formula & case & theory & defect formation energy [eV] \\
\hline
chalcopyrite CuBS$_{2}$ & neutral B-on-Cu antisite, 32-atom cell, from the pure elements & SevenNet-0 (machine-learned potential) & 1.9 \\